DFT results

Formula, Symmetry, Case, Functional, Electron-phonon resistivity at 300 K [μΩ-cm]
calcium indium oxide (Ca3InO), Pm-3m, under an applied pressure of 2 GPa, PBEsol, 44.0